{"formula": "gaseous TiCpCl3", "case": "name: trichloro(cyclopentadienyl)titanium", "xc": "ωB97M-V//ωB97X-D3(BJ)", "C 2p character of the orbital vacated on vertical ionization [%]": 60, "Cl 3p character of the orbital vacated on vertical ionization [%]": 30, "Ti 3d character of the orbital vacated on vertical ionization [%]": 8, "r_rms of the orbital vacated on vertical ionisation [Å]": 2.2}
{"formula": "gaseous CF3C≡CF", "case": "name: tetrafluoropropyne", "xc": "ωB97M-V//ωB97X-D3(BJ)", "C 2p character of the orbital vacated on vertical ionization [%]": 77, "F 2p character of the orbital vacated on vertical ionization [%]": 17, "portion of the vertically ionised orbital falling outside the shells occupied in the free atoms [%]": 6, "r_rms of the orbital vacated on vertical ionisation [Å]": 1.4}
{"formula": "gaseous WF5(OSiMe3)", "case": "name: pentafluoro(trimethylsiloxo)tungsten", "xc": "ωB97M-V//ωB97X-D3(BJ)", "C 2p character of the orbital vacated on vertical ionization [%]": 60, "Si 3p character of the orbital vacated on vertical ionization [%]": 12, "O 2p character of the orbital vacated on vertical ionization [%]": 11, "H 1s character of the orbital vacated on vertical ionization [%]": 8, "r_rms of the orbital vacated on vertical ionisation [Å]": 2.0}
{"formula": "gaseous Zr(CH2SiMe3)Cl3", "case": "name: trichloro(trimethylsilylmethyl)zirconium", "xc": "ωB97M-V//ωB97X-D3(BJ)", "C 2p character of the orbital vacated on vertical ionization [%]": 70, "Zr 4d character of the orbital vacated on vertical ionization [%]": 13, "Si 3p character of the orbital vacated on vertical ionization [%]": 5, "r_rms of the orbital vacated on vertical ionisation [Å]": 1.9}
{"formula": "gaseous SiMe3(NCO)", "case": "name: (isocyanato)trimethylsilane", "xc": "ωB97M-V//ωB97X-D3(BJ)", "C 2p character of the orbital vacated on vertical ionization [%]": 35, "N 2p character of the orbital vacated on vertical ionization [%]": 34, "O 2p character of the orbital vacated on vertical ionization [%]": 20, "Si 3p character of the orbital vacated on vertical ionization [%]": 4, "r_rms of the orbital vacated on vertical ionisation [Å]": 2.2}
{"formula": "gaseous Ti(iPr)(OMe)3", "case": "name: isopropyltrimethoxotitanium", "xc": "ωB97M-V//ωB97X-D3(BJ)", "C 2p character of the orbital vacated on vertical ionization [%]": 55, "Ti 3d character of the orbital vacated on vertical ionization [%]": 20, "H 1s character of the orbital vacated on vertical ionization [%]": 14, "r_rms of the orbital vacated on vertical ionisation [Å]": 1.6}
{"formula": "gaseous MgEt2", "case": "name: diethylmagnesium", "xc": "ωB97M-V//ωB97X-D3(BJ)", "C 2p character of the orbital vacated on vertical ionization [%]": 80, "H 1s character of the orbital vacated on vertical ionization [%]": 10, "C 2s character of the orbital vacated on vertical ionization [%]": 6, "r_rms of the orbital vacated on vertical ionisation [Å]": 2.4}